First-principles data

| formula | theory | remark | result |
|---|---|---|---|
| RbYS$_2$ (10-11) [R-3m]/ScAlN$_2$ (010) [Pmc2$_1$] [wurtzite (10-10)] heterojunction | r2SCAN+rVV10 with HSE06 band edges | - | VBM of RbYS$_2$ relative to ScAlN$_2$ -0.58 eV; CBM of RbYS$_2$ relative to ScAlN$_2$ -1.57 eV |
| P-4m2 Ga2AsP(112) [zincblende (110)] on I-42d CuInSe2(110), fit 2 | HSE06 hybrid DFT | not checked against measurements | VBM of Ga$_2$AsP relative to CuInSe$_2$ -0.07 eV; CBM of Ga$_2$AsP relative to CuInSe$_2$ 0.96 eV |
| Pnma SrHfO3(101) on I-4 ZnGa2Se4(001) | r2SCAN+rVV10 with HSE06 band edges | - | VBM of SrHfO$_3$ relative to ZnGa$_2$Se$_4$ -2.30 eV; CBM of SrHfO$_3$ relative to ZnGa$_2$Se$_4$ 1.02 eV |
| CaMoO$_4$ (001) [I4$_1$/a]/HfZrO$_4$ (001) [P-1] [baddeleyite (001)] heterojunction | r2SCAN+rVV10 with HSE06 band edges | - | VBM of CaMoO$_4$ relative to HfZrO$_4$ -0.58 eV; CBM of CaMoO$_4$ relative to HfZrO$_4$ -1.13 eV |